Compound, System, Method, Remark, "ΔE_B(In 1s, initial state) with respect to the pristine-film In average [eV]", "In 1s binding energy shift without final-state effects, relative to the same atom in the absence of the defect [eV]"
"amorphous mixed oxide of indium, gallium and zinc in the atomic proportions 4:1:1", "In atom (with a share of the trapped electrons; neighbours O at 2.10, 2.13 and 2.14 Å; nearest metal In at 2.74 Å; 3.69 Å from the defect) at interstitial H (charge -1; as a hydroxyl; nearest metals Zn at 2.5 Å, In at 2.5 Å, In at 2.7 Å, In at 2.8 Å and In at 3.0 Å)", r2SCAN meta-GGA, "not checked against measurements; a learned potential made the glass; metals trap two of the electrons, and in HSE06 such forms are almost never as stable as charge +1; includes a lasting rearrangement of the glass; without the cell's charged background, about 0.2 eV higher per unit of positive charge; with the core hole its sign may differ", 0.44, 0.31
amorphous In-Ga oxide (In:Ga = 2:1), "In atom (bonded to 5 O; 3.53 Å from the defect) at an O vacancy (charge +2; the missing O was bonded to 1 In and 2 Ga; nearest metals Ga at 2.1 Å, Ga at 2.2 Å, In at 2.3 Å, Ga at 3.2 Å and In at 3.5 Å)", r2SCAN meta-GGA, "not checked against measurements; a learned potential made the glass; without the cell's charged background, about 0.2 eV higher per unit of positive charge; with the core hole its sign may differ", -0.17, 0.21
"amorphous mixed oxide of indium, gallium and zinc in the atomic proportions 3:1:1", "In atom (bonded to 6 O; 2.70 Å from the defect) at interstitial H (charge +1; as a hydroxyl; nearest metals Zn at 2.4 Å, Zn at 2.4 Å, In at 2.7 Å, In at 2.9 Å and Ga at 3.0 Å)", r2SCAN meta-GGA, "not checked against measurements; a learned potential made the glass; without the cell's charged background, about 0.2 eV higher per unit of positive charge; with the core hole its sign may differ", 0.15, -0.01
"amorphous mixed oxide of indium, gallium and zinc in the atomic proportions 1:4:1", "In atom (bonded to 5 O; 3.96 Å from the defect) at an O vacancy holding one H (charge -1; as H on metal; the missing O was bonded to 1 In and 2 Ga; nearest metals In at 1.8 Å, Ga at 1.8 Å, Ga at 2.4 Å, Ga at 3.2 Å and Ga at 3.3 Å)", r2SCAN meta-GGA, "not checked against measurements; a learned potential made the glass; metals trap two of the electrons, and in HSE06 such forms are almost never as stable as charge +1; without the cell's charged background, about 0.2 eV higher per unit of positive charge; with the core hole its sign may differ", -0.29, 0.07
amorphous In-Zn-O with In:Zn = 1:3, "In atom (bonded to 5 O; 2.62 Å from the defect) at interstitial H (charge +1; as a hydroxyl; nearest metals Zn at 2.4 Å, Zn at 2.4 Å, Zn at 2.6 Å, Zn at 2.6 Å and In at 2.6 Å)", r2SCAN meta-GGA, "not checked against measurements; a learned potential made the glass; without the cell's charged background, about 0.2 eV higher per unit of positive charge; with the core hole its sign may differ", 0.45, 0.29
amorphous In-Zn-O with In:Zn = 2:1, "In atom (bonded to 5 O; to 6 O without the defect; 2.06 Å from the defect) at an O vacancy (charge +2; the missing O was bonded to 4 In; nearest metals In at 2.1 Å, In at 2.3 Å, In at 2.5 Å, In at 2.6 Å and In at 3.3 Å)", r2SCAN meta-GGA, "not checked against measurements; a learned potential made the glass; without the cell's charged background, about 0.2 eV higher per unit of positive charge; with the core hole its sign may differ", 0.02, 0.68
amorphous In-Zn-O with In:Zn = 5:1, "In atom (bonded to 4 O and 1 H; to 4 O without the defect; 2.01 Å from the defect) at interstitial H (charge -1; as H on metal; nearest metals Zn at 1.8 Å, In at 2.0 Å, In at 3.3 Å, In at 3.3 Å and In at 3.4 Å)", r2SCAN meta-GGA, "not checked against measurements; a learned potential made the glass; usually not the lowest form at this charge; without the cell's charged background, about 0.2 eV higher per unit of positive charge; with the core hole its sign may differ", 0.09, -0.21
amorphous In-Ga-O with In:Ga = 1:1, "In atom (bonded to 5 O; 3.27 Å from the defect) at interstitial H (charge -1; as H on metal; nearest metals Ga at 1.5 Å, Ga at 1.7 Å, Ga at 2.9 Å, In at 3.0 Å and In at 3.3 Å)", r2SCAN meta-GGA, "not checked against measurements; a learned potential made the glass; usually not the lowest form at this charge; without the cell's charged background, about 0.2 eV higher per unit of positive charge; with the core hole its sign may differ", -0.10, 0.22
"amorphous mixed oxide of indium, gallium and zinc in the atomic proportions 10:1:1", "In atom (bonded to 6 O; 3.75 Å from the defect) at interstitial H (charge -1; as a hydroxyl; nearest metals In at 2.4 Å, In at 2.7 Å, In at 2.8 Å, Ga at 2.9 Å and In at 3.4 Å)", r2SCAN meta-GGA, "not checked against measurements; a learned potential made the glass; the structure isn't a minimum in HSE06; it may ionize in a larger cell; metals trap two of the electrons, and in HSE06 such forms are almost never as stable as charge +1; includes a lasting rearrangement of the glass; without the cell's charged background, about 0.2 eV higher per unit of positive charge; with the core hole its sign may differ", -0.36, -0.03
"amorphous mixed oxide of indium, gallium and zinc in the atomic proportions 3:2:1", "In atom (bonded to 5 O and 1 H; to 6 O without the defect; 2.10 Å from the defect) at interstitial H (charge -1; as H on metal; nearest metals Ga at 1.7 Å, In at 2.1 Å, In at 2.1 Å, In at 2.9 Å and Ga at 3.2 Å)", r2SCAN meta-GGA, "not checked against measurements; a learned potential made the glass; usually not the lowest form at this charge; without the cell's charged background, about 0.2 eV higher per unit of positive charge; with the core hole its sign may differ", 0.35, 0.26
amorphous form of In2O3, "In atom (bonded to 6 O; 2.57 Å from the defect) at an O vacancy (charge +2; the missing O was bonded to 4 In; nearest metals In at 2.1 Å, In at 2.3 Å, In at 2.6 Å, In at 2.7 Å and In at 3.3 Å)", r2SCAN meta-GGA, "not checked against measurements; a learned potential made the glass; without the cell's charged background, about 0.2 eV higher per unit of positive charge; with the core hole its sign may differ", 0.27, 0.48
amorphous In-Zn-O with In:Zn = 1:2, "In atom (bonded to 5 O; 3.25 Å from the defect) at an O vacancy holding one H (charge +1; as H on metal; the missing O was bonded to 2 In and 1 Zn; nearest metals Zn at 1.8 Å, In at 2.0 Å, In at 2.3 Å, In at 3.2 Å and Zn at 3.5 Å)", r2SCAN meta-GGA, "not checked against measurements; a learned potential made the glass; without the cell's charged background, about 0.2 eV higher per unit of positive charge; with the core hole its sign may differ", -0.12, -0.14